- TlBe<sub>31</sub>AsTe<sub>31</sub> [#1]: HSE06 calculated band gap 1.9 eV
- Mn<sub>4</sub>(OH)<sub>9</sub>F<sub>7</sub>·H<sub>2</sub>O [#1]: HSE06 calculated direct band gap 2.82 eV